r2SCAN gives Li4CaW3O12 (space group P2/c) a computed band gap of 4.05 eV.